First-principles data

Cd<sub>2</sub>Hg<sub>2</sub>Te<sub>5</sub>Zn (space group R3m) was studied in HSE, where its theoretical band gap equals 0.67 eV. CaClI (space group C2/m) was studied in PBE0, where its theoretical band gap equals 6.28 eV. Within GW (G0W0 from r2SCAN), N<sub>2</sub>SeSr<sub>4</sub> (space group Cmcm) is found to have a theoretical band gap of 0.86 eV. Hf<sub>2</sub>O<sub>6</sub>PbSr (space group Imm2) (ε = +2% along [001], all other strain components zero) was studied in HSE, where its theoretical band gap equals 4.66 eV.